According to HSE, TaNbIn (I4mm, tetragonal) has a density of states within about 0.2 eV of the Fermi level of 0.526 states/eV per atom and a mean Fermi velocity of 5.092 10⁵ m/s.
At the GGA-PBEsol level, BaAgN2 (P4/mmm, tetragonal) (with the lattice vectors of BaAgO2) shows a density of states within about 0.2 eV of the Fermi level of 1.157 states/eV per atom, a mean Fermi velocity of 3.198 10⁵ m/s, a Drude plasma energy (mean over directions) of 4.764 eV, a Drude plasma energy (in the basal plane) of 5.232 eV, a Drude plasma energy (along c) of 3.651 eV and a resistivity times mean free path, ρλ (mean over directions) of 8.215 10⁻¹⁶ Ω m².
According to optB88-vdW, K2BaPtO4 (I-4m2, tetragonal) has a density of states within about 0.2 eV of the Fermi level of 1.439 states/eV per atom.
According to rev-vdW-DF2, Heusler NbRu2Al (+1.5% biaxial strain parallel to (001)) has a density of states within about 0.2 eV of the Fermi level of 0.070 states/eV per atom, an energy relative to the unstrained cell of 9.097 meV/atom and a mean in-plane stress, positive in tension of 6.520 GPa.
According to DFT-LDA, gamma′-TiCo3 (-3.6% biaxial strain parallel to (111)) has a density of states within about 0.2 eV of the Fermi level of 1.238 states/eV per atom, a mean Fermi velocity of 2.587 10⁵ m/s, a largest spin moment on one atom of 0.000 μB, an energy relative to the unstrained cell of 56.06 meV/atom and a mean in-plane stress, positive in tension of -25.27 GPa.
According to HSE, Nb2Pt (I4/mcm, tetragonal) has a density of states within about 0.2 eV of the Fermi level of 0.643 states/eV per atom, a shear modulus (Hill average) of 105.1 GPa, a Young's modulus (Hill average) of 274.1 GPa, an elastic constant C11 of 366.6 GPa, an elastic constant C12 of 187.9 GPa and an elastic constant C13 of 130.9 GPa.
According to DFT-LDA, SrAgIn (Imm2, orthorhombic) (-1.5% biaxial strain parallel to (001)) has a density of states within about 0.2 eV of the Fermi level of 0.619 states/eV per atom.
According to MS-B86bl, RhSn2 (I4/mcm, tetragonal) (+1% biaxial strain parallel to (110)) has a density of states within about 0.2 eV of the Fermi level of 0.402 states/eV per atom, an energy relative to the unstrained cell of 2.650 meV/atom and a mean in-plane stress, positive in tension of 2.144 GPa.
At the PBEsol+SOC level, HfTi2Ga3 (P-3m1, trigonal) shows a density of states within about 0.2 eV of the Fermi level of 0.944 states/eV per atom.
According to SG4, BaAsF (Cmcm, orthorhombic) (+2% biaxial strain parallel to (001)) (remark: doubtful) has a density of states within about 0.2 eV of the Fermi level of 0.164 states/eV per atom.
At the revTPSS level, NbTi2Ru3 (P4/mmm, tetragonal) shows a density of states within about 0.2 eV of the Fermi level of 0.575 states/eV per atom.
According to AM05, InSc (P4/mmm, tetragonal) has a density of states within about 0.2 eV of the Fermi level of 1.002 states/eV per atom and a mean Fermi velocity of 2.940 10⁵ m/s.
At the BLYP level, Nb3Au2 (I4/mmm, tetragonal) shows a density of states within about 0.2 eV of the Fermi level of 0.754 states/eV per atom.
According to GGA-PBEsol, ZrAuCu2 (Pmm2, orthorhombic) has a density of states within about 0.2 eV of the Fermi level of 0.524 states/eV per atom, a mean Fermi velocity of 4.880 10⁵ m/s, a shear modulus (Hill average) of 40.18 GPa, a Young's modulus (Hill average) of 110.6 GPa, a Drude plasma energy (mean over directions) of 5.057 eV and a resistivity times mean free path, ρλ (mean over directions) of 10.99 10⁻¹⁶ Ω m².
According to HSE03, L1₁-ordered PtCu (+3% biaxial strain parallel to (11-20)) has a density of states within about 0.2 eV of the Fermi level of 0.332 states/eV per atom, a mean Fermi velocity of 9.929 10⁵ m/s, an energy relative to the unstrained cell of 27.39 meV/atom and a mean in-plane stress, positive in tension of 10.15 GPa.
According to r²SCAN+SOC, TiWS2Se2 (Cm, monoclinic) has a density of states within about 0.2 eV of the Fermi level of 0.445 states/eV per atom.
According to r²SCAN, Ba2Cu2CoO2Se2 (I4/mmm, tetragonal) (remark: doubtful: the run may have ended in a false, metastable or unconverged electronic or spin state) has a density of states within about 0.2 eV of the Fermi level of 0.254 states/eV per atom, a spin polarisation near the Fermi level of -69.79 % and a largest spin moment on one atom of 2.405 μB.
According to r²SCAN+rVV10, NiAu (P4/nmm, tetragonal) has a density of states within about 0.2 eV of the Fermi level of 0.707 states/eV per atom, a mean Fermi velocity of 3.413 10⁵ m/s, a spin polarisation near the Fermi level of -62.88 % and a largest spin moment on one atom of 0.738 μB.
According to r²SCAN, MnP-type PtGe has a density of states within about 0.2 eV of the Fermi level of 0.234 states/eV per atom.
At the HSEsol level, Zr3In2Ga (P4/mmm, tetragonal) shows a density of states within about 0.2 eV of the Fermi level of 0.502 states/eV per atom.
According to GGA-PBEsol, SrMg2Sn2 (I4/mmm, tetragonal) (+1.2% uniaxial strain parallel to [110]) has a density of states within about 0.2 eV of the Fermi level of 0.379 states/eV per atom, an energy relative to the unstrained cell of 0.507 meV/atom and a uniaxial stress, positive in tension of 0.513 GPa.
At the HSE12 level, BaCuAs2 (Cmcm, orthorhombic) (-1% biaxial strain parallel to (001)) shows a density of states within about 0.2 eV of the Fermi level of 0.207 states/eV per atom.
At the GGA-PBEsol level, CrMn2Ga (Fm-3m, cubic) (remark: doubtful) shows a density of states within about 0.2 eV of the Fermi level of 0.788 states/eV per atom, a mean Fermi velocity of 2.211 10⁵ m/s, a spin polarisation near the Fermi level of -74.70 %, a shear modulus (Hill average) of 96.02 GPa, a Young's modulus (Hill average) of 252.1 GPa and an elastic constant C11 of 311.7 GPa.
At the TASK level, Au5Sn (R32, rhombohedral) (+0.75% uniaxial strain parallel to [0001]) shows a density of states within about 0.2 eV of the Fermi level of 0.249 states/eV per atom.